Simulation summary

formula	symmetry	case	theory	Bader charge of O (one atom 0.9 Å from the defect's centre) [e]	Bader charge of O (one atom 2.1 Å from the defect's centre) [e]	Bader charge of O (one atom 2.2 Å from the defect's centre) [e]	Bader charge of O (one atom 2.6 Å from the defect's centre) [e]	Bader charge of O (one atom 2.7 Å from the defect's centre) [e]	Bader charge of O (one atom 2.8 Å from the defect's centre) [e]
HZO	Pc	Ti_Hf–Y_Zr center, -1 charge state, polar o-phase, Hf and Zr ordered on alternate (001) planes	DFT (r2SCAN)	-1.25	-1.25	-1.32	-1.31	-1.29	-1.34